Calculated properties

With DFT-PBEsol, we obtain for ordered Si1.5Ge0.5C(100) in Imm2, No. 44 (4.8 Å slab) a D(E) averaged from about 0.2 eV below to about 0.2 eV above E_F of 0.500 states/eV per atom.

Calculations on zinc-blende SiGe in F-43m with DFT-PBEsol yield a V/N of 22 Å^3/atom.

With DFT-PBE, we obtain for InGaO3 in Cm, No. 8 a lattice parameter a of 12.89 Å, a unit cell dimension b of 3.276 Å, a cell length c of 6.138 Å, a ρ of 6.076 g/cm³, an average nearest-neighbor distance of 1.966 Å and a cell angle beta (conventional cell) of 101.2 deg.

With PET-OMat-S (machine-learned potential), we obtain for Pt4BiSb7 in R3, No. 146 a bulk elastic modulus of 101 GPa.

With PW91, we obtain for ordered Ba0.5Ca0.5F2(11-20) in R-3m, No. 166 (4.2 Å slab) an ionisation energy of 6.5 eV.

With DFT-PBE, we obtain for Na2La2Sb2O(100) in Imm2, No. 44 (11.7 Å slab) a surface energy of 0.6 J m-2.

Calculations on PtCuSn2 in Pnnm with DFT-PBE yield a V/N of 20 Å^3/atom.

Calculations on ordered Zr0.5Ti0.5N(110) in P4/mmm, No. 123 (6.6 Å slab) with DFT (LDA) yield an average nearest-neighbor distance of 2.117 Å, a z_max − z_min of the slab's atomic positions of 4.524 Å and a separation of the closest pair of atoms of 1.987 Å.

With HSE06@PBE, we obtain for a (001) film of ZnF2 (about 8 Å thick, with Hg for the outermost Zn) a calculated energy band gap of 4.7 eV.

Calculations on Ga_Si in thortveitite (Sc2Si2O7) in C2/m, No. 12 (sublattice concentration 1/6) with DFT-PBE yield a net spin magnetization integrated over the cell of 1 μB and a largest single-site spin moment (m_max) of 0.306 μB.

Calculations on W substituting for Hf (site 1 of 2) in Hf3TiN4 in Pmmm (1 in 12) with optB88-vdW yield a D(E) averaged from about 0.4 eV below to about 0.4 eV above E_F of 0.344 states/eV per atom.

Calculations on CdZn3S2Se2(11-20) in P3m1, No. 156 (10.0 Å slab) with PBE0@PBE yield a calculated energy band gap of 3.3 eV.